According to PET-MAD-S 1.6 (machine-learned potential), the point defect Li_Ga in tetragonal Co2 Ga1 Zr5 (space group No. 140) (1 in 4) (remark: doubtful: it relaxed to a cell whose proportions differ from the given one's by over 8%) has a ΔE_sub of 2.07 eV. At the DFT-PBEsol level, the point defect Pt_Cd in wurtz-stannite Ag2CdSiS4 (1 in 4) shows a ΔE_sub of 2.30 eV. According to MACE-MPA-0 (machine-learned potential), Hg substituting for Au in RhPt6Au (space group P4/mmm) (1 in 4) has a ΔE_sub of -0.01 eV. At the DFT-PBEsol level, Hg substituting for Ga in Ti6Ga2N (space group P4/mmm) (1 in 8) shows a ΔE_sub of 0.48 eV. At the hybrid DFT (HSE06) level, the point defect Sb_As in chalcopyrite ZnSiAs2 (space group No. 122) (1 in 16) shows a ΔE_sub of 0.73 eV. According to TM, the point defect In_Zn in tetragonal At4 Au2 Zn1 (space group No. 111) (1 in 4) (remark: doubtful: it includes the strain energy of another functional's geometry) has a ΔE_sub of 0.58 eV. According to mBEEF, the point defect Se_N (next to 3 Be and 1 P) in orthorhombic Be2 N3 P1 (space group No. 36) (1 in 18) (remark: doubtful: it includes the strain energy of another functional's geometry) has a ΔE_sub of 7.13 eV. According to DFT (LDA), the point defect Br_Te in monoclinic ordered CdS0.6Te0.4 (space group No. 8) (1 in 6) (remark: doubtful: it includes the strain energy of another functional's geometry) has a ΔE_sub of -0.18 eV. According to DFT (r2SCAN), the point defect Cd_In (site 1 of 3) in monoclinic Ga3 In3 P2 Sb4 (space group No. 8) (1 in 9) has a ΔE_sub of 0.50 eV. At the SevenNet-l3i5 (machine-learned potential) level, Cl substituting for Se (site 2 of 7) in GeGa4Se7 (space group Pc) (1 in 28) shows a ΔE_sub of -0.10 eV. At the DFT (r2SCAN) level, the point defect Lu_Zr in monoclinic Ag1 F11 Fe1 Zr2 (space group No. 12) (1 in 4) (remark: doubtful) shows a ΔE_sub of -0.53 eV. At the DFT (r2SCAN) level, Rh substituting for Co in CaCo2SiP (space group I4mm) (1 in 10) shows a ΔE_sub of -0.75 eV. According to hybrid DFT (HSE06), Mo substituting for W in ZrWCoSi2 (space group I-4m2) (1 in 5) (remark: doubtful: it includes the strain energy of another functional's geometry) has a ΔE_sub of -0.43 eV. According to MACE-MPA-0 (machine-learned potential), the point defect Pb_Ba in orthorhombic ordered Ba0.25Sr0.75O (space group No. 65) (1 in 4) has a ΔE_sub of 2.56 eV. According to DFT-PBEsol, the point defect Se_O (next to 4 Sc) in monoclinic O2 Sc1 (space group No. 12) (1 in 16) has a ΔE_sub of 6.37 eV. At the HSE06+D3(BJ) level, the point defect Sb_S in trigonal S2 Se2 Sn1 Ta1 (space group No. 164) (1 in 8) (remark: doubtful: it includes the strain energy of another functional's geometry) shows a ΔE_sub of 2.42 eV. According to MS2, the point defect Sn_Ti (next to 4 C and 2 N) in tetragonal C2 Hf1 N2 Ti3 (space group No. 123) (1 in 12) (remark: doubtful: it includes the strain energy of another functional's geometry) has a ΔE_sub of 5.87 eV. According to DFT (r2SCAN), Cr substituting for Mn in CsLiMnTe2 (space group I-4m2) (1 in 5) (remark: not the ground state) has a ΔE_sub of 1.07 eV. At the DFT (r2SCAN) level, Ni substituting for Mn (site 1 of 2) in Ti3Mn2 (space group P4/mmm) (1 in 16) (remark: doubtful: the cells may be in different spin or electronic states, so their differences needn't come from the stated change) shows a ΔE_sub of -0.72 eV. According to MACE-MPA-0 (machine-learned potential), the point defect Pb_Ge in tetragonal Ge1 Rh2 Si1 Sr1 (space group No. 107) (1 in 5) has a ΔE_sub of 1.40 eV. According to r2SCAN+SOC, the point defect Zr_Ta in cubic Cu1 Ta3 (space group No. 223) (1 in 24) (remark: doubtful: it includes the strain energy of another functional's geometry) has a ΔE_sub of -0.01 eV. According to r2SCAN+D3(BJ)-ATM, the point defect Zr_Cu in tetragonal Cu1 In1 Te2 (space group No. 122) (1 in 8) (remark: doubtful) has a ΔE_sub of 0.73 eV. At the optPBE-vdW level, Sb substituting for As in Pt5NiAs (space group Pmmm) (1 in 4) (remark: doubtful: it includes the strain energy of another functional's geometry) shows a ΔE_sub of -0.11 eV. At the DFT (r2SCAN) level, the point defect Zn_Sn (next to 3 Cu and 3 Ni) in trigonal Au1 Cu1 Ni2 Sn4 (space group No. 164) (1 in 16) shows a ΔE_sub of 0.62 eV.